DFT results

Formula  Case  Method  Remark  Mean Cl-Ge ICOHP (added Cl bonded to 2 Ge) [eV]  Mean Cl-Ge bond order ICOBI (added Cl bonded to 2 Ge)
initially bare rutile GeO2(110), after replacing 3.7 O per nm² by 2 Cl each  1.07 nm² cell  r2SCAN+rVV10  from a provisional projection; sensitive to the slab's thickness  -4.38  0.52